Computed values

When the (110) surface of Co3AlSi5 (C2/c) (9.7 Å film) is calculated with DFT-PBEsol, the γ_surf is 2.30 J/m^2. When the (11-20) surface plane of rhombohedral strontium scandium bismuth oxide (Sr2ScBiO6) (R-3, No. 148) (11.6 Å film) is calculated with DFT-PBEsol, the γ_surf is 1.11 J/m^2. When the (001) surface plane of monoclinic indium gallium aluminum oxide (InGaAl2O6) (C2/c, No. 15) (5.2 Å film) is calculated with SevenNet-l3i5+D3(BJ) (machine-learned potential), the γ_surf is 1.22 J/m^2. We ran DFT (r2SCAN) on the (11-20) surface of RbPtO6I (P312) (5.2 Å film) and found that its γ_surf is 0.83 J/m^2. When the (100) surface plane of tetragonal sodium beryllium phosphide (NaBeP) (P4/nmm, No. 129) (5.6 Å film) is calculated with DFT-PBEsol, the γ_surf is 0.71 J/m^2. When the (11-20) surface plane of rhombohedral cadmium mercury zinc telluride (CdHgZn3Te5) (R3m, No. 160) (4.4 Å film) is calculated with DFT-PBEsol, the γ_surf is 0.22 J/m^2. We ran BEEF-vdW on the (11-20) surface plane of hexagonal Mg2Pd3Sn3 intermetallic (P63/mcm, No. 193) (7.9 Å film) (remark: doubtful: it includes the strain energy of another functional's geometry) and found that its γ_surf is 0.94 J/m^2. When the (100) surface plane of tetragonal yttrium iridium platinum silicide (YIrPtSi2) (P4/nmm, No. 129) (6.1 Å film) is calculated with r²SCAN+D3(BJ)-ATM (remark: doubtful: it includes the strain energy of another functional's geometry), the γ_surf is 2.12 J/m^2. When the (101) surface plane of tetragonal calcium lanthanum cobalt arsenide (CaLaCo4As4) (P4/mmm, No. 123) (14.8 Å film) is calculated with PET-OMat-S (machine-learned potential), the γ_surf is 0.90 J/m^2. When the (010) surface plane of orthorhombic Ir5Pt intermetallic (Cmmm, No. 65) (11.6 Å film) is calculated with rev-vdW-DF2 (remark: doubtful: it includes the strain energy of another functional's geometry), the γ_surf is 3.62 J/m^2. When the (010) surface plane of orthorhombic barium selenide (Ba2Se3) (Cmc21, No. 36) (8.8 Å film) is calculated with hybrid DFT (HSE06) (remark: doubtful: it includes the strain energy of another functional's geometry), the γ_surf is 0.26 J/m^2. When the (0001) surface of Ti3Mo2 (R-3m) (9.1 Å film) is calculated with DFT (r2SCAN), the γ_surf is 2.46 J/m^2. When the (11-20) surface plane of trigonal AgAuPdSn intermetallic (P3m1, No. 156) (6.2 Å film) is calculated with hybrid DFT (HSE06) (remark: doubtful: it includes the strain energy of another functional's geometry), the γ_surf is 0.69 J/m^2. When the (100) surface of Mg2Ga2Al3 (C2/m) (4.7 Å film) is calculated with PET-OMat-S (machine-learned potential), the γ_surf is 0.70 J/m^2. We ran DFT (LDA) on the (100) surface plane of monoclinic gallium aluminum oxide (Ga2Al3O8) (C2/m, No. 12) (9.0 Å film) (remark: doubtful: it includes the strain energy of another functional's geometry) and found that its γ_surf is 1.23 J/m^2. We ran PET-MAD-S 1.6 (machine-learned potential) on the (311) surface of L12 NbRu3 (Pm-3m) (7.0 Å film) and found that its γ_surf is 2.83 J/m^2. When hexagonal Ti3Zr3Ge2Si(10-10) surface (P-62m, No. 189) (6.1 Å film) is calculated with DFT (r2SCAN), the γ_surf is 2.28 J/m^2. We ran PET-MAD-S 1.6 (machine-learned potential) on the (100) surface plane of tetragonal beryllium silver tin sulfide (BeAg2SnS4) (I-4, No. 82) (11.3 Å film) and found that its γ_surf is 0.78 J/m^2. When trigonal Cd6S2Se3Te(10-10) surface (P31m, No. 157) (12.9 Å film) is calculated with DFT (LDA) (remark: doubtful: it includes the strain energy of another functional's geometry), the γ_surf is 0.47 J/m^2. When orthorhombic Al2GaPdRh2Hf3(010) surface (Amm2, No. 38) (18.6 Å film) is calculated with PET-MAD-S 1.6 (machine-learned potential), the γ_surf is 2.28 J/m^2. When the (110) surface plane of cubic Sc2RuIr intermetallic (Fm-3m, No. 225) (4.5 Å film) is calculated with DFT-PBEsol, the γ_surf is 2.10 J/m^2. We ran DFT-PBEsol on scheelite-type HfGeO4(101) surface (8.8 Å film) and found that its γ_surf is 1.70 J/m^2. When the (100) surface plane of orthorhombic platinum tin sulfide (PtSnS) (Pca21, No. 29) (15.3 Å film) is calculated with DFT-PBEsol, the γ_surf is 1.17 J/m^2. When the (010) surface plane of orthorhombic indium aluminum antimonide (InAl2Sb3) (Imm2, No. 44) (20.0 Å film) is calculated with TPSS (remark: doubtful: it includes the strain energy of another functional's geometry), the γ_surf is 0.54 J/m^2. We ran hybrid DFT (HSE06) on the (101) surface plane of tetragonal Fe4CoGa intermetallic (P4/mmm, No. 123) (10.8 Å film) (remark: doubtful: it includes the strain energy of another functional's geometry) and found that its γ_surf is 1.79 J/m^2. We ran hybrid DFT (HSE06) on the (100) surface plane of tetragonal AgCu4Al2 intermetallic (I4/mmm, No. 139) (7.5 Å film) (remark: doubtful: it includes the strain energy of another functional's geometry) and found that its γ_surf is 1.47 J/m^2. We ran optPBE-vdW on the (10-11) surface plane of rhombohedral Co2ZnSn4 intermetallic (R-3m, No. 166) (10.8 Å film) (remark: doubtful: it includes the strain energy of another functional's geometry) and found that its γ_surf is 0.87 J/m^2. When the (001) surface plane of orthorhombic Ru2Ni intermetallic (Cmcm, No. 63) (10.5 Å film) is calculated with DFT-PBEsol, the γ_surf is 2.71 J/m^2. When corundum-type Ga2O3(0001) surface (4.5 Å film) is calculated with DFT (LDA), the γ_surf is 1.63 J/m^2. When the (010) surface plane of monoclinic barium calcium uranium oxide (Ba2CaUO6) (P21/c, No. 14) (6.1 Å film) is calculated with DFT-PBEsol, the γ_surf is 1.07 J/m^2. When tetragonal Co2Sr3O4Cl2(101) surface (I4/mmm, No. 139) (11.4 Å film) is calculated with r²SCAN+rVV10 (remark: doubtful: it includes the strain energy of another functional's geometry), the γ_surf is 0.91 J/m^2. When the (001) surface plane of orthorhombic HfCoAl2 intermetallic (Cmcm, No. 63) (9.9 Å film) is calculated with DFT-PBEsol, the γ_surf is 2.20 J/m^2.